First-principles data

crystal & space group & system & method & result \\
\hline
orthorhombic MgZrRh intermetallic & Pnma, #62 & (010) slab, t$_{film}$ = 9.4 Å & DFT (r2SCAN) & average DOS within approximately ±0.2 eV of the Fermi level 0.568 states/eV per atom \\
LaIrAuGa2 & P4/nmm & (100) surface, 8.6 Å film & v2-sregTM & average DOS within approximately ±0.2 eV of the Fermi level 0.576 states/eV per atom \\
tetragonal Ba$_{3}$Ca$_{4}$ intermetallic & I4/mmm, #139 & (001) slab, t$_{film}$ = 15.5 Å & DFT (PBEsol) & average DOS within approximately ±0.2 eV of the Fermi level 1.624 states/eV per atom \\
monoclinic FeIr$_{4}$Rh$_{3}$ intermetallic & C2/m, #12 & (010) slab, t$_{film}$ = 6.7 Å & optB88-vdW & average DOS within approximately ±0.2 eV of the Fermi level 1.449 states/eV per atom; spin polarization near the Fermi level 2.35 %; largest atomic spin magnetic moment 3.024 Bohr magnetons \\
(10-11)-oriented rhombohedral discandium carbide surface & R-3m, #166 & t$_{film}$ = 14.1 Å & DFT (PBEsol) & average DOS within approximately ±0.2 eV of the Fermi level 0.917 states/eV per atom \\
IrCo2Ni & P-6m2 & (11-20) surface, 7.8 Å film & DFT (PBEsol) & average DOS within approximately ±0.2 eV of the Fermi level 1.497 states/eV per atom; spin polarization near the Fermi level -48.78 %; largest atomic spin magnetic moment 1.957 Bohr magnetons \\
orthorhombic Zr$_{4}$Co intermetallic & Ibam, #72 & (010) slab, t$_{film}$ = 12.6 Å & DFT (r2SCAN) & average DOS within approximately ±0.2 eV of the Fermi level 1.110 states/eV per atom \\
tetragonal LaRu$_{2}$GeP & I4mm, #107 & - & DFT-LDA & average DOS within approximately ±0.2 eV of the Fermi level 0.457 states/eV per atom \\